{"compound": "ordered PrOBr0.5Cl0.5", "space_group": "P4mm, tetragonal", "method": "r²SCAN", "in-plane (ab) electron effective mass [m_e]": 0.44, "electron effective mass along the c axis [m_e]": 0.80}